harmonic transition-state theory on r2SCAN+rVV10//rev-vdW-DF2 run on the reaction Ru(cymene)(chd)* → Ru(chd)* + cymene* on Ru(0001) precovered with 0.6 cymene per nm², 1.59 nm² cell, chd: 1,3-cyclohexadiene, cymene: p-cymene (remark: the same calculation in rev-vdW-DF2 missed its lab check on clean surfaces' barriers; the barrier may be too high, as the path starts above the reactants' lowest state; any barrier to entering the layer is left out; may be too fast, as any rise to the separated fragments isn't counted) finished: log10 of the reactive sticking probability at 300 °C, assuming no blocking by the layer = 0.0
harmonic transition-state theory on RPBE//rev-vdW-DF2 run on the reaction HCHO* → HCO* + H* on Ir(111) precovered with 13.6 F per nm², 1.03 nm² cell (remark: any barrier to entering the layer is left out) finished: log10 of the reactive sticking probability at 300 °C, assuming no blocking by the layer = -4.5
harmonic transition-state theory on rev-vdW-DF2 run on the reaction Cu(dmap)2* → Cu(CH3N(CH3)CH2CH(CH2)O)(dmap)* + H* on Al-terminated θ-CuAl2(001) precovered with 15.9 Al per nm², 1.83 nm² cell, dmap: 1-dimethylamino-2-propoxide (remark: this method missed its lab check on clean surfaces' barriers; the surface itself rearranges; only an estimate, as no saddle converged; may be too fast, as any rise to the separated fragments isn't counted) finished: log10 of the reactive sticking coefficient at 300 °C = 0.0
harmonic transition-state theory on r2SCAN+rVV10//rev-vdW-DF2 run on reaction Rh(acac)3* → Rh(CH3C(O)CHC(CH2)O)(acac)2* + H* on Rh(111) precovered with 3.8 CO per nm², 1.57 nm² cell, acac: acetylacetonate (remark: the same calculation in rev-vdW-DF2 missed its lab check on clean surfaces' barriers; the barrier may be too high, as the path starts above the reactants' lowest state; any barrier to entering the layer is left out; the slab's lower magnetic state isn't used; may be too fast, as any rise to the separated fragments isn't counted) finished: log10 of the reactive sticking probability at 300 °C, assuming no blocking by the layer = 0.0
harmonic transition-state theory on r2SCAN+rVV10//rev-vdW-DF2 run on reaction Ni(acac)2* → Ni(CH3C(O)CC(CH3)O)(acac)* + H* on Al/Ni-terminated NiAl(110) precovered with 1.2 acac per nm², 1.64 nm² cell, acac: acetylacetonate (remark: the same calculation in rev-vdW-DF2 missed its lab check on clean surfaces' barriers; any barrier to entering the layer is left out; may be too fast, as any rise to the separated fragments isn't counted) finished: log10 of the reactive sticking probability at 300 °C, assuming no blocking by the layer = -3.3
harmonic transition-state theory on RPBE//rev-vdW-DF2 run on I atom transfer from adsorbed SiI3OCH3 to the Si-terminated TaSi2(10-12) surface, leaving SiI2OCH3* finished: log10 of the reactive sticking coefficient at 300 °C = -12.3
harmonic transition-state theory on RPBE//rev-vdW-DF2 run on NH3* → NH2* + H* on Mo(110) precovered with 4.5 N(CH3)2/nm², slab cell with a surface area of 1.12 nm² (remark: the barrier may be too high, as the path starts above the reactants' lowest state; the layer rearranges into a higher form than its reference, and a lower one may exist; any barrier to entering the layer is left out) finished: log10 of the reactive sticking probability at 300 °C, assuming no blocking by the layer = -12.3
harmonic transition-state theory on optB88-vdW//rev-vdW-DF2 run on the reaction AlH2I* → AlHI* + H* on Al/Ir-terminated IrAl(110) (remark: the same calculation in rev-vdW-DF2 missed its lab check on barriers) finished: log10 of the reactive sticking coefficient at 300 °C = 0.0
harmonic transition-state theory on r2SCAN+rVV10//rev-vdW-DF2 run on elementary step AlH(CH3)2* → AlH(CH3)* + CH3* over the Al/Sc termination of Al3Sc(111) after deposition of 16.4 Al atoms per nm², slab cell with a surface area of 1.16 nm² (remark: the same calculation in rev-vdW-DF2 missed its lab check on clean surfaces' barriers; the surface itself rearranges; counts from the reactant's rearranged layer) finished: log10 of the reactive sticking coefficient at 300 °C = 0.0
harmonic transition-state theory on r2SCAN+rVV10//rev-vdW-DF2 run on surface reaction Si2H6_ads → SiH3SiH2_ads + H_ads on tetragonal MoSi2(110) terminated by both Mo and Si atoms (remark: the same calculation in rev-vdW-DF2 missed its lab check on barriers; it probably has a faster way to split) finished: log10 of the reactive sticking coefficient at 300 °C = 0.0
harmonic transition-state theory on RPBE//rev-vdW-DF2 run on the reaction C2H2* → CHC* + H* on Si/Ti-terminated Ti5Si3(0001) (remark: the program warned about an electronic state; the barrier may be too low, as DFT didn't follow the whole path) finished: log10 of the reactive sticking coefficient at 300 °C = 0.0
harmonic transition-state theory on RPBE//rev-vdW-DF2 run on reaction cyclo[CH2CH2CH2CHCH]* → cyclo[CH2CH2CHCHCH]* + H* on Al-terminated Al3Ta(110) finished: log10 of the reactive sticking coefficient at 300 °C = -16.5
harmonic transition-state theory on RPBE//rev-vdW-DF2 run on Ti(CH3)Cl3(a) → Ti(CH3)Cl2(a) + Cl(a) step on the C49-TiSi2(021) slab terminated by Si (bulk cell with a < c < b) (remark: DFT didn't follow the whole path) finished: log10 of the reactive sticking coefficient at 300 °C = -10.0
harmonic transition-state theory on RPBE//rev-vdW-DF2 run on reaction Ni(iPr-dad)2* → Ni(iPr-dad)* + iPr-dad* on Ni/Si-terminated NiSi(111), iPr-dad: 1,4-diisopropyl-1,4-diazabutadiene (remark: the path may rise further; only an estimate, as no saddle converged) finished: log10 of the reactive sticking coefficient at 300 °C = -19.8